{"formula": "Ni_Si at the coincidence-site interface between C54 TiSi2(001) and 3C-SiC(111) terminated by Si", "case": "substituting on the most open Si site, one solute atom per 0.59 nm², matched at 3:7 surface cells, rotated by 10.7°, SiC strained by 1.6% and 1%, with a the shortest axis and c the longest", "xc": "r2SCAN", "remark": "not checked against measurements; an idealized interface, with no sites tried inside the SiC", "solute binding energy relative to a substitutional site in bulk TiSi2, negative if bound [eV]": -2.40}
{"formula": "substitutional Al on a Si site at the C54 TiSi2(001)/bilayer graphene coincidence interface", "case": "substituting for Si 1.7 Å from the interface plane, one solute atom per 0.59 nm², matched at 1:4 surface cells, rotated by 0.1°, graphene strained by -2.8% and -3.4%, with a the shortest axis and c the longest", "xc": "r2SCAN+rVV10", "remark": "not checked against measurements; an idealized interface, with no sites tried inside the graphene", "solute binding energy relative to a substitutional site in bulk TiSi2, negative if bound [eV]": -0.31}
{"formula": "Mo occupying an interfacial Si site in the coherent C54 TiSi2(001)/O-terminated α-quartz SiO2(0001) heterostructure", "case": "one solute atom per 0.59 nm², matched at 1:1 surface cells, rotated by 0.1°, SiO2 strained by -2.9% and -3.4%, with a the shortest axis and c the longest", "xc": "PBEsol", "remark": "not checked against measurements; an idealized interface, with no sites tried inside the SiO2", "energy of the solute at its most stable segregation site minus that on a substitutional site in bulk TiSi2 [eV]": -1.27}
{"formula": "P substituting for Ti at the coincidence interface of C54 TiSi2(001) with Ta-terminated WC-type TaN(0001)", "case": "one solute atom per 1.38 nm², matched at 7:19 surface cells, rotated by 4.2°, TaN strained by -1.2% and -1.8%, with a the shortest axis and c the longest", "xc": "PBEsol", "remark": "not checked against measurements; an idealized interface, with no sites tried inside the TaN", "energy of the solute at its most stable segregation site minus that on a substitutional site in bulk TiSi2 [eV]": -3.27}
{"formula": "Ni-for-Ti substitution at the (131) twin interface in TiSi2 with the C54 structure", "case": "0.73 nm² of boundary area per solute atom, cell axes in order of increasing length a, b, c", "xc": "PBEsol", "remark": "not checked against measurements", "energy of the solute at its most stable segregation site minus that on a substitutional site in bulk TiSi2 [eV]": -0.75}
{"formula": "Al substituting for Si at the coincidence interface of C54 TiSi2(001) with bcc Ta(110)", "case": "substituting on the most compressed Si site, one solute atom per 1.18 nm², matched at 6:15 surface cells, rotated by 10.7°, Ta strained by 1.6% and 0.2%, with a the shortest axis and c the longest", "xc": "r2SCAN", "remark": "not checked against measurements; an idealized interface, with no sites tried inside the Ta", "solute binding energy relative to a substitutional site in bulk TiSi2, negative if bound [eV]": 0.12}